Simulation summary

With r2SCAN, we obtain for cubic Sc5AuS8 (space group F-43m) (constrained to the Sc5AgS8 lattice) a mean distance to the nearest neighbour of 2.495 Å and a mean distance from the Au site to its 4 nearest neighbours of 2.488 Å. With r2SCAN, we obtain for rhombohedral ordered GaP0.8Sb0.2 (space group R3m) (pressurized to 6 GPa) a calculated band gap of 0.21 eV.